Simulation summary

Q: What does DFT (PBE) give for the InN4Sc3(11-20) surface (R-3m, no. 166) (6.5 Å film)?
A: The electron affinity is 3.06 eV.

Q: What does DFT (PBE) give for the AsBaFe2P(100) surface (I4mm, no. 107) (3.9 Å film) (remark: doubtful)?
A: The surface energy is 1.28 J/m2.

Task: estimate the r2SCAN meta-GGA result for the HfO4V(001) surface (P21, no. 4) (5.0 Å film).
Answer: net moment 0.17 μB/atom

Task: estimate the r2SCAN meta-GGA result for a neutral Ni monovacancy in In2Ni3S2 (R-3m, no. 166) (28-atom cell).
Answer: density of states within about 0.4 eV of the Fermi level 0.390 states/eV per atom

Task: estimate the DFT (PBEsol) result for a nanosheet of NbS2Se2W.
Answer: lattice constant a 3.297 Å, lattice constant b 5.721 Å and height between the outermost atoms 3.239 Å

Q: What does DFT (PBEsol) give for the (11-20) surface of CdHgSeTe (P3m1) (6.6 Å film)?
A: The ionization energy is 5.41 eV.

Q: What does PET-OMat-S (machine-learned potential) give for Ge2HfSn (R3m, no. 160)?
A: The volume is 29.6 Å³/atom.

Task: estimate the DFT (PBEsol) result for a (100) surface slab of BaGeMg (about 12 Å thick, with Ag for the outermost Mg).
Answer: mean distance to the nearest neighbour 2.904 Å, height between the outermost atoms 9.620 Å and distance from a replaced site to the nearest atom of the rest of the film 2.641 Å